Calculated properties

formula, symmetry, system, functional, remark, result
MoC, P6_3/mmc, "Sb-on-Mo substitution, site fraction 1/18", optB86b-vdW, -, density of states within about 0.4 eV of the Fermi level 0.339 states/eV per atom
NiPdSi, P31m, "neutral Ni antisite on the Pd site, 27-atom simulation cell", GGA-PBEsol, -, density of states within about 0.4 eV of the Fermi level 0.239 states/eV per atom
CuZrSiAs, P4/nmm, "Ge-on-Si substitution, +2% biaxial strain in the (001) plane (indexed on the ordered cell), 25% Ge doping", PW91, -, density of states within about 0.4 eV of the Fermi level 0.212 states/eV per atom
TiNbPb2O6, P4/mmm, -, DFT-LDA, -, density of states within about 0.4 eV of the Fermi level 0.240 states/eV per atom
Cu2Mg3As2Te, P4/mmm, "neutral Cu self-interstitial, 32-atom simulation cell", GGA-PBEsol, -, density of states within about 0.4 eV of the Fermi level 0.206 states/eV per atom
CoNiSi4, R-3m, "Sn substituting for Si (10-fold site), 1 in 16", DFT-LDA, -, density of states within about 0.4 eV of the Fermi level 0.202 states/eV per atom
Al2Zr5C3, C2/m, "P-on-C substitution (site 2 of 2), site fraction 1/9", GGA-PBEsol, -, density of states within about 0.4 eV of the Fermi level 0.377 states/eV per atom
W3NbSe8, Pmm2, "Mo-on-W substitution (site 3 of 3), site fraction 1/6", DFT-LDA, doubtful, density of states within about 0.4 eV of the Fermi level 0.264 states/eV per atom
NbSi2, P3112, "Ta substituting for Nb, 1 in 9", r2SCAN meta-GGA, -, density of states within about 0.4 eV of the Fermi level 0.299 states/eV per atom
W2MoTaCN3, P3m1, -, GGA-PBE, -, density of states within about 0.4 eV of the Fermi level 0.315 states/eV per atom; energy of mixing from TaMo3CN3 and TaW3CN3 in the P3m1 structure -35.31 meV/atom
Al6NbTa, C2/m, "neutral Nb antisite on the Al site (next to 8 Al, 1 Nb and 3 Ta), 24-atom simulation cell", DFT-LDA, -, density of states within about 0.4 eV of the Fermi level 0.331 states/eV per atom
GaB2AsSb2, P3m1, "Si substituting for B (next to 3 As and 1 Sb), 1 in 8", r2SCAN meta-GGA, -, density of states within about 0.4 eV of the Fermi level 0.154 states/eV per atom
NiCoPd, P3m1, -, LAK, -, density of states within about 0.4 eV of the Fermi level 0.923 states/eV per atom; spin polarisation near the Fermi level -71.38 %; largest spin moment on one atom 2.090 μB
W3Mo4, R3m, "Cr substituting for W (next to 4 Mo and 4 W), 1 in 12", GGA-PBEsol, -, density of states within about 0.4 eV of the Fermi level 0.584 states/eV per atom
TaNbC, P3m1, "neutral Ta-on-Nb antisite, 27-atom cell", PW91, -, density of states within about 0.4 eV of the Fermi level 0.357 states/eV per atom
WMg2B6, P6/mmm, "Zn-on-Mg substitution, site fraction 1/8", GGA-PBEsol, -, density of states within about 0.4 eV of the Fermi level 0.225 states/eV per atom
Al2Rh, Fm-3m, "Si-on-Al substitution, site fraction 1/16", GGA-PBEsol, -, density of states within about 0.4 eV of the Fermi level 0.424 states/eV per atom
CSi3, P-4m2, -, GGA-PBEsol, -, density of states within about 0.4 eV of the Fermi level 0.140 states/eV per atom
MoTiSe2Te2, P3m1, "Bi-on-Te substitution (next to 3 Ti), site fraction 1/8", r²SCAN+rVV10, -, density of states within about 0.4 eV of the Fermi level 0.382 states/eV per atom
famatinite Cu3SbS4, -, "W-on-Sb substitution, site fraction 1/4", GGA-PBEsol, -, density of states within about 0.4 eV of the Fermi level 0.266 states/eV per atom
Al4CuAu, I422, "neutral Cu antisite on the Au site, 24-atom simulation cell", GGA-PBE, -, density of states within about 0.4 eV of the Fermi level 0.335 states/eV per atom
MoLiN2, Cm, "+2% biaxial strain in the (10-10) plane, indexed on the ordered cell", LAK, doubtful, density of states within about 0.4 eV of the Fermi level 0.482 states/eV per atom
hexagonal close-packed Pt(10-10) surface, -, 12.0 Å thick layer, DFT-LDA, -, density of states within about 0.4 eV of the Fermi level 1.283 states/eV per atom
nickeline (NiAs), P6_3/mmc, -, GGA-PBE, -, density of states within about 0.4 eV of the Fermi level 0.610 states/eV per atom